Calculated properties

r2SCAN gives bromine on the sulfur site (site 1 of 3) in BeLa₃LuS₇ (space group P6₃, hexagonal) (1-in-14 replacement) a substitution energy of 0.7 eV.
PBEsol gives Ca2CdBi2 (space group Cmc21) a unit-cell edge length a of 4.732 Å, a cell length b of 17.53 Å, a unit-cell edge length c of 7.236 Å, a density ρ of 6.754 g/cm3, a mean nearest-neighbour (NN) spacing of 3.034 Å and a minimum interatomic distance of 2.903 Å.
vdW-DF-cx predicts that the (100) surface of SrSeO3 (space group Pnma) (18.7 Å film) has a computed direct gap E_g,dir of 4.023 eV.
r2SCAN gives Sc₃Ga₂Al₃P₈ (space group Cmm2, orthorhombic) a unit-cell edge length a of 7.915 Å, a cell length b of 7.919 Å and a unit-cell edge length c of 11.48 Å.